Q: What does Boltzmann equation in r2SCAN+U give for Ba3CrO6 [Cmc21]?
A: The mean width of the phonons, as a share of their frequency, at 600 K by the Boltzmann equation in r2SCAN+U is 38.21 %.

Task: estimate the Boltzmann equation in r2SCAN+U result for NiTeO3 [Pnma] (temperature: 600).
Answer: mean width of the phonons, as a share of their frequency, at 600 K by the Boltzmann equation in r2SCAN+U 5.57 %